| crystal | case | theory | remark | s-projected atomic spin population (PAW sphere) [electrons] | atomic p spin population (PAW sphere) [electrons] |
|---|---|---|---|---|---|
| amorphous InGaZnO4 | O atom (neighbours Ga at 1.86 Å (which has 4 O), Zn at 2.07 Å (4 O), Ga at 2.18 Å (5 O), In at 2.27 Å (5 O); 2.53 Å from the defect) at an O vacancy (charge +1; the missing O was bonded to 1 In, 1 Ga and 1 Zn; nearest metals Ga at 1.8 Å, In at 2.1 Å, Zn at 2.7 Å, Zn at 3.0 Å and Ga at 3.4 Å) | LAK on r2SCAN geometries | a learned potential made the glass; this form is never the stable one in HSE06 | 0.011 | 0.069 |